{"formula": "H_i in low-density a-InGaZnO₄ (ρ = 4.75 g/cm³)", "case": "total charge -1, r(H–Zn) = 1.67 Å, r(H–In) = 2.12 Å, r(H···O) = 2.61 Å to the nearest O", "xc": "r²SCAN", "remark": "a learned potential made the glass; this method's wavenumbers just missed their lab check", "highest harmonic vibrational frequency of H [1/cm]": 1366, "Bader atomic charge of H [e]": -0.46}